Calculated properties

diamond cubic Si (space group Fd-3m), S on Si's site next to interstitial Cl, in its lowest form at each charge; DFT-HSE06; formation enthalpy change ΔHf of the defect (q = +1, EF = E_VBM) at -1.5% hydrostatic volumetric strain 160 meV; formation enthalpy change ΔHf of the defect (q = +1, EF = E_VBM) at +1.5% hydrostatic volumetric strain -159 meV; change in defect formation energy at +2% biaxial strain in the (001) plane, most favorable orientation, charge state +1, Fermi level at the VBM -148 meV; change in defect formation energy at -1% strain under uniaxial stress along [110] for charge state +1, most favorable orientation, Fermi level at the VBM 22 meV; change in defect formation energy at +1% strain under uniaxial stress along [110] for charge state +1, most favorable orientation, Fermi level at the VBM -149 meV
m-HfO₂, Sn on the Hf site adjacent to Al on the Hf site (Sn_Hf–Al_Hf), lowest-energy configuration for each charge state; DFT-HSE06 (remark: not checked against measurements); formation enthalpy change ΔHf of the defect (q = -1, EF = E_VBM) at -1.5% hydrostatic volumetric strain -64 meV; formation enthalpy change ΔHf of the defect (q = -1, EF = E_VBM) at +1.5% hydrostatic volumetric strain 78 meV; strain-induced shift in formation energy under -2% in-plane biaxial strain on (001), q = -1, EF = E_VBM -401 meV; strain-induced shift in formation energy under +2% in-plane biaxial strain on (001), q = -1, EF = E_VBM 325 meV; formation energy relative to the unstrained crystal at -1% strain under [100] uniaxial stress, charge -1, Fermi energy at the valence band edge 8 meV; formation energy relative to the unstrained crystal at +1% strain under [100] uniaxial stress, charge -1, Fermi energy at the valence band edge -2 meV
AlN, Ge on the Al site adjacent to Ca on the Al site (Ge_Al–Ca_Al), lowest-energy configuration for each charge state; DFT-HSE06 (remark: the pair may not be bound; not checked against measurements); formation enthalpy change ΔHf of the defect (q = -2, EF = E_VBM) at -1.5% hydrostatic volumetric strain 434 meV; formation enthalpy change ΔHf of the defect (q = -2, EF = E_VBM) at +1.5% hydrostatic volumetric strain -432 meV; strain-induced shift in formation energy under -2% in-plane biaxial strain on (001), q = -2, EF = E_VBM 992 meV; strain-induced shift in formation energy under +2% in-plane biaxial strain on (001), q = -2, EF = E_VBM -1107 meV; change in defect formation energy at -1% strain under uniaxial stress along [100] for charge state -2, most favorable orientation, Fermi level at the VBM 181 meV; change in defect formation energy at +1% strain under uniaxial stress along [100] for charge state -2, most favorable orientation, Fermi level at the VBM -211 meV
4H-SiC (space group P63mc), Al on Si's site next to interstitial C, in its lowest form at each charge; DFT-HSE06 (remark: not checked against measurements); formation enthalpy change ΔHf of the defect (q = +1, EF = E_VBM) at -1.5% hydrostatic volumetric strain 306 meV; formation enthalpy change ΔHf of the defect (q = +1, EF = E_VBM) at +1.5% hydrostatic volumetric strain -300 meV; strain-induced shift in formation energy under -2% in-plane biaxial strain on (001), q = +1, EF = E_VBM 594 meV; strain-induced shift in formation energy under +2% in-plane biaxial strain on (001), q = +1, EF = E_VBM -493 meV; change in defect formation energy at -1% strain under uniaxial stress along [100] for charge state +1, most favorable orientation, Fermi level at the VBM 167 meV; change in defect formation energy at +1% strain under uniaxial stress along [100] for charge state +1, most favorable orientation, Fermi level at the VBM -80 meV